{"formula": "CHCHO(ads) → HCO(ads) + CH(ads) on W(110)", "xc": "harmonic transition-state theory on rev-vdW-DF2", "remark": "this method missed its lab check on barriers", "log10 of the rate constant of the forward reaction in s⁻¹ at 200 °C": 6.7, "log10 of the rate constant of the forward reaction in s⁻¹ at 300 °C": 7.8, "log10 of the rate constant of the forward reaction in s⁻¹ at 400 °C": 8.6, "log10 of the reverse rate coefficient in s⁻¹ per surface site at 300 °C, for unit coverages of the reacting species": -0.4}
{"formula": "the reaction CHOH* → CH* + OH* on N/Ti-terminated TiN(100)", "xc": "harmonic transition-state theory on RPBE//rev-vdW-DF2", "log10 of the rate constant of the forward reaction in s⁻¹ at 200 °C": 10.5, "log10 of the rate constant of the forward reaction in s⁻¹ at 300 °C": 11.0, "log10 of the rate constant of the forward reaction in s⁻¹ at 400 °C": 11.3, "log10 of the reverse rate coefficient in s⁻¹ per surface site at 300 °C, for unit coverages of the reacting species": 2.6}
{"formula": "the reaction Ti(N(CH3)2)4* + H* → Ti(N(CH3)2)3* + HN(CH3)2* on Al-terminated γ-TiAl(110)", "xc": "harmonic transition-state theory on r²SCAN+rVV10//rev-vdW-DF2", "remark": "the same calculation in rev-vdW-DF2 missed its lab check on barriers; a lower path, on which other bonds change too, may exist; the slab's lower magnetic state isn't used", "lg(k_f/s⁻¹) at 200 °C, site-normalised, unit coverages": -3.4, "lg(k_f/s⁻¹) at 300 °C, site-normalised, unit coverages": -0.4, "lg(k_f/s⁻¹) at 400 °C, site-normalised, unit coverages": 1.7, "log10 of the reverse rate coefficient in s⁻¹ per surface site at 300 °C, for unit coverages of the reacting species": -8.4}
{"formula": "bond-breaking step that turns adsorbed CH₂CC into adsorbed CHCC plus hydrogen adatom on Al/Rh-terminated RhAl(110)", "xc": "harmonic transition-state theory on rev-vdW-DF2", "remark": "this method missed its lab check on barriers", "log10 of the rate constant of the forward reaction in s⁻¹ at 200 °C": 2.5, "log10 of the rate constant of the forward reaction in s⁻¹ at 300 °C": 4.3, "log10 of the rate constant of the forward reaction in s⁻¹ at 400 °C": 5.6, "log10 of the reverse rate coefficient in s⁻¹ per surface site at 300 °C, for unit coverages of the reacting species": 6.5}
{"formula": "the reaction Cu(cod)* + O* → Cu(cyclo[CH2CH2CHCHCH2CHCHCH])* + OH* on Cu(111)", "case": "cod: 1,5-cyclooctadiene", "xc": "harmonic transition-state theory on r²SCAN+rVV10//rev-vdW-DF2", "remark": "the same calculation in rev-vdW-DF2 missed its lab check on barriers; a lower minimum lies just before the saddle", "lg(k_f/s⁻¹) at 200 °C, site-normalised, unit coverages": 6.9, "lg(k_f/s⁻¹) at 300 °C, site-normalised, unit coverages": 7.9, "lg(k_f/s⁻¹) at 400 °C, site-normalised, unit coverages": 8.6}
{"formula": "AlF₂I(ads) → AlF₂(ads) + I(ads) on Al-terminated Al₃Ti(110)", "xc": "harmonic transition-state theory on RPBE//rev-vdW-DF2", "log10 of the rate constant of the forward reaction in s⁻¹ at 200 °C": 10.5, "log10 of the rate constant of the forward reaction in s⁻¹ at 300 °C": 11.0, "log10 of the rate constant of the forward reaction in s⁻¹ at 400 °C": 11.2, "log10 of the reverse rate coefficient in s⁻¹ per surface site at 300 °C, for unit coverages of the reacting species": 11.4, "log10 of the reaction probability per incident gas molecule at 300 °C": 0.0}
{"formula": "SiHF₂* → SiF₂* + H* on the Si/Ti-terminated C54-TiSi₂(131) surface (lattice parameters a < b < c)", "xc": "harmonic transition-state theory on RPBE//rev-vdW-DF2", "log10 of the rate constant of the forward reaction in s⁻¹ at 200 °C": 7.6, "log10 of the rate constant of the forward reaction in s⁻¹ at 300 °C": 8.7, "log10 of the rate constant of the forward reaction in s⁻¹ at 400 °C": 9.4, "log10 of the reverse rate coefficient in s⁻¹ per surface site at 300 °C, for unit coverages of the reacting species": 9.5}
{"formula": "step from cyclo[CH(O)CHCHCHCH]* and O* (initial state) to cyclo[CCH(O)CHCHCH]* and OH* (final state) on the Ru(101̄5) facet", "xc": "harmonic transition-state theory on rev-vdW-DF2", "remark": "this method missed its lab check on barriers", "lg(k_f/s⁻¹) at 200 °C, site-normalised, unit coverages": -1.8, "lg(k_f/s⁻¹) at 300 °C, site-normalised, unit coverages": 0.9, "lg(k_f/s⁻¹) at 400 °C, site-normalised, unit coverages": 2.7, "log10 of the reverse rate coefficient in s⁻¹ per surface site at 300 °C, for unit coverages of the reacting species": 2.6}
{"formula": "reaction Rh(cod)(Cp)* → Rh(cyclo[CH2CH2CHCHCH2CHCHCH])(Cp)* + H* on Rh(211)", "case": "cod: 1,5-cyclooctadiene", "xc": "harmonic transition-state theory on optB88-vdW//rev-vdW-DF2", "remark": "the same calculation in rev-vdW-DF2 missed its lab check on barriers", "log10 of the rate constant of the forward reaction in s⁻¹ at 200 °C": 8.8, "log10 of the rate constant of the forward reaction in s⁻¹ at 300 °C": 9.5, "log10 of the rate constant of the forward reaction in s⁻¹ at 400 °C": 10.1, "log10 of the reverse rate coefficient in s⁻¹ per surface site at 300 °C, for unit coverages of the reacting species": -1.9, "log10 of the reaction probability per incident gas molecule at 300 °C": 0.0}
{"formula": "CH₃CH(CH₃)CH₃(ads) → CH₃CH(CH₂)CH₃(ads) + H(ads) on Al-terminated RuAl(100)", "xc": "harmonic transition-state theory on RPBE//rev-vdW-DF2", "remark": "the reactant is unbound in this method, so this means little", "log10 of the rate constant of the forward reaction in s⁻¹ at 200 °C": -5.2, "log10 of the rate constant of the forward reaction in s⁻¹ at 300 °C": -2.3, "log10 of the rate constant of the forward reaction in s⁻¹ at 400 °C": -0.2}
{"formula": "the reaction SiF* → F* + Si* on Ir(111)", "xc": "harmonic transition-state theory on r²SCAN+rVV10//rev-vdW-DF2", "remark": "the same calculation in rev-vdW-DF2 missed its lab check on barriers", "log10 of the rate constant of the forward reaction in s⁻¹ at 200 °C": -11.0, "log10 of the rate constant of the forward reaction in s⁻¹ at 300 °C": -6.8, "log10 of the rate constant of the forward reaction in s⁻¹ at 400 °C": -3.9, "log10 of the reverse rate coefficient in s⁻¹ per surface site at 300 °C, for unit coverages of the reacting species": 11.2}
{"formula": "reaction cyclo[C(CH2)CCCHCH]* → CH2C(C)CHCHC* on Sc/Si-terminated ScSi(010) (axes c < a < b)", "xc": "harmonic transition-state theory on r²SCAN+rVV10//rev-vdW-DF2", "remark": "the same calculation in rev-vdW-DF2 missed its lab check on barriers", "log10 of the rate constant of the forward reaction in s⁻¹ at 200 °C": 2.1, "log10 of the rate constant of the forward reaction in s⁻¹ at 300 °C": 4.1, "log10 of the rate constant of the forward reaction in s⁻¹ at 400 °C": 5.6, "log10(k_rev/s⁻¹) at 300 °C": 8.6}
{"formula": "MoO₂Br₂ + H → MoO₂Br + HBr reaction with all species adsorbed on Mo(111)", "xc": "harmonic transition-state theory on r²SCAN+rVV10//rev-vdW-DF2", "remark": "the same calculation in rev-vdW-DF2 missed its lab check on barriers; probably too high; no saddle, and the path may rise further", "lg(k_f/s⁻¹) at 200 °C, site-normalised, unit coverages": -11.8, "lg(k_f/s⁻¹) at 300 °C, site-normalised, unit coverages": -7.1, "lg(k_f/s⁻¹) at 400 °C, site-normalised, unit coverages": -3.8, "log10 of the reverse rate coefficient in s⁻¹ per surface site at 300 °C, for unit coverages of the reacting species": 10.8}
{"formula": "splitting of surface-bound MoNI₃ into surface-bound MoI₃ and one nitrogen adatom on the (001) face of beta-Mo₂N terminated by molybdenum and nitrogen", "xc": "harmonic transition-state theory on rev-vdW-DF2", "remark": "this method missed its lab check on barriers; the program warned about an electronic state; the barrier may be far too high, as the path may not begin at the reactant's lowest pose; only an estimate, as no saddle converged", "log10 of the rate constant of the forward reaction in s⁻¹ at 200 °C": 1.4, "log10 of the rate constant of the forward reaction in s⁻¹ at 300 °C": 3.4, "log10 of the rate constant of the forward reaction in s⁻¹ at 400 °C": 4.8}
{"formula": "reaction SiClCH3* → SiCH3* + Cl* on Si-terminated ZrSi2(021) (axes c < a < b)", "xc": "harmonic transition-state theory on optB88-vdW//rev-vdW-DF2", "remark": "the same calculation in rev-vdW-DF2 missed its lab check on barriers", "log10 of the rate constant of the forward reaction in s⁻¹ at 200 °C": 9.1, "log10 of the rate constant of the forward reaction in s⁻¹ at 300 °C": 9.8, "log10 of the rate constant of the forward reaction in s⁻¹ at 400 °C": 10.2, "log10 of the reverse rate coefficient in s⁻¹ per surface site at 300 °C, for unit coverages of the reacting species": 4.0}
{"formula": "CH₃NH₂(ads) → CH₂NH₂(ads) + H(ads) on Si-terminated CoSi₂(111)", "xc": "harmonic transition-state theory on optB88-vdW//rev-vdW-DF2", "remark": "the same calculation in rev-vdW-DF2 missed its lab check on barriers", "log10 of the rate constant of the forward reaction in s⁻¹ at 200 °C": -3.5, "log10 of the rate constant of the forward reaction in s⁻¹ at 300 °C": -0.8, "log10 of the rate constant of the forward reaction in s⁻¹ at 400 °C": 1.0, "log10 of the reverse rate coefficient in s⁻¹ per surface site at 300 °C, for unit coverages of the reacting species": 4.8, "log10 of the reaction probability per incident gas molecule at 300 °C": -8.1}